V_O carrying 2 extra H atoms near the amorphous SiO2/orthorhombic HfO2(100) interface, 0.7 Å deep in the o-phase HfO2, relative to interface 1
functional: TASK
remark: one site in one model; the same calculation in HSE06 missed its lab check
thermodynamic transition level (+2/0) with respect to the valence band maximum of orthorhombic HfO2: 3.91 eV
thermodynamic transition level (0/-1) with respect to the valence band maximum of orthorhombic HfO2: 5.28 eV

dissociation of adsorbed SiH3CH3 into adsorbed SiH2CH3 and H on the Cl-covered, Si-terminated NbSi2(10-12) surface (9.1 Cl nm⁻²), 1.53 nm² surface supercell
functional: RPBE//rev-vdW-DF2
remark: the layer has a lower arrangement that the search missed; the surface itself rearranges; the layer rearranges into a higher form than its reference, and a lower one may exist; the search may have missed a lower arrangement of the layer; may include a further rebuilding of the surface; the barrier may be far too high, as the top wasn't joined to the reactant; getting through the layer probably has a higher barrier; no saddle, as the path falls straight to the products
E_max(proposed path) − E(gas-phase reactant): 1.07 eV

zinc-blende GaAs (space group F-43m), O on As's site next to Te on As's site, charge +1, spin 1/2, about C1 symmetry, nucleus: Ga with 3 As at 2.46 Å, with the most spin
functional: HSE
remark: this charge is never the stable one; the isotropic part lacks core polarization
⁶⁹Ga A-tensor eigenvalue of least magnitude: 1578 MHz
⁶⁹Ga A-tensor eigenvalue of intermediate magnitude: 1579 MHz
⁶⁹Ga principal hyperfine coupling constant (largest in magnitude): 1803 MHz

monoclinic HfO2 (110) twin boundary, Zr on Hf site, q = 0, boundary area per solute 1.15 nm²
functional: HSE
remark: not checked against measurements
segregation energy at the most stable site, relative to a substitutional site in bulk HfO2 (negative = favorable segregation): -0.03 eV

non-crystalline In–Ga–Zn oxide with [In]:[Ga]:[Zn] = 1:4:1, In atom (bonded to 5 O at 2.08 to 2.20 Å), defect-free, melt-quenched sample 3
functional: r²SCAN
remark: such values missed their lab check, which had only other elements; a learned potential made the glass
C_Q(¹¹⁵In): 237 MHz
asymmetry parameter of the nuclear quadrupole interaction: 0.74

tantalum(III) nitride (space group P-6m2, #187), interstitial Ar (Ar_i) diffusion, in its equilibrium configuration Ar kicks out a host N and occupies its site, at the rate-limiting transition state for 3D diffusion, Ar coordinated by 3 N and 4 Ta, host N displaced off-lattice
functional: r²SCAN
closest Ar-N contact: 2.01 angstrom
closest Ar-Ta contact: 2.13 angstrom
Ar–vacancy distance (vacancy on the nearest ideal N site): 1.19 angstrom
site-to-site distance d for the Ar jump: 1.87 angstrom

N adsorbed on clean Ir(100), coverage 0.9 nm⁻², surface unit cell of 1.18 nm²
functional: r2SCAN+rVV10
remark: from a provisional projection
ICOHP(N-Ir), mean for added N bonded to 4 Ir: -3.49 eV
mean ICOBI per N–Ir bond, added N with 4 Ir neighbors: 0.51

AlOs (space group Pm-3m, #221), Mn_Al, rich limits from the elemental reference phases or the onset of spontaneous vacancy formation, neglecting secondary compound phases
functional: PBEsol on r2SCAN geometries
remark: not checked against measurements
defect formation energy of dissolved Mn, Os-rich chemical potentials, bulk Mn reference: -0.07 eV
defect formation energy of dissolved Mn, Al-rich chemical potentials, bulk Mn reference: 0.64 eV

iron palladium (space group P4/mmm, #123), (001) face, L1₀, 18.6 Å slab, relaxed 1×1 cell, cleaved between planes 1.86 Å apart into Fe- and Pd-terminated faces, on the Pd-terminated face, Fe atom 1.78 Å below the top atom
functional: GGA-PBEsol
outward displacement from the ideal bulk position: 0.01 angstrom
in-plane shift Δr_∥ from the bulk lattice site: 0.00 angstrom
partial charge from Bader analysis: 0.53 e
closest Fe-Pd contact: 2.594 angstrom
site-resolved magnetic moment: 2.94 μB

fluorinated monoclinic ZrO2(-111), with 18.0 F per nm², reaction ZrBr4* → Zr vacancy + ZrBr4(g) at a top Zr atom (originally bonded to 6 F; already out on the surface, 6.4 Å from its lattice site), in a rebuilt form of the surface, 1.33 nm² cell
functional: RPBE//r2SCAN+rVV10
remark: not checked against measurements; a state may be metastable; the surface has many rebuilt forms, and lower ones may exist; the surface is metastable, as it has a lower form
desorption energy of the etching product: 0.41 eV

reaction Sc(Me-amd)Cp2* → Sc(cyclo[CCHCHCHCH])(Me-amd)(Cp)* + H* on Al/Sc-terminated Al3Sc(111) precovered with 6.9 H per nm², 2.03 nm² cell, Me-amd: N,N'-dimethylacetamidinate
functional: harmonic transition-state theory on rev-vdW-DF2
remark: this method missed its lab check on clean surfaces' barriers; the surface itself rearranges; the search may have missed a lower arrangement of the layer; may be too fast, as any rise to the separated fragments isn't counted
log10 k_f(200 °C) in s⁻¹: 0.5
log10 k_f(300 °C) in s⁻¹: 2.6
log10 k_f(400 °C) in s⁻¹: 4.0
common logarithm of the reaction probability per surface collision from the gas phase at 300 °C, layer blocking not included: -8.5

non-crystalline In–Ga–Zn oxide with [In]:[Ga]:[Zn] = 1:2:1, O atom (bonded to 3 Ga and 1 Zn at 1.91 to 2.08 Å), defect-free, melt-quenched sample 5
functional: r²SCAN
remark: such values missed their lab check; a learned potential made the glass
electric quadrupole coupling constant C_Q of the O-17 nucleus: -2.13 MHz
asymmetry parameter of the nuclear quadrupole interaction: 0.42